First-principles data

Formula & Space group & Case & Method & Result \\
\hline
CoCu & P-6m2 & -1.6% biaxial strain in the (10-10) plane & CHGNet 0.3.0 (machine-learned potential) & E_strained − E_unstrained 3.771 meV per atom; average in-plane stress (tensile positive) -3.372 GPa \\
wurtzite AlP & P63mc & - & GFN1-xTB (tight binding) & V/N 22 Å³ per atom \\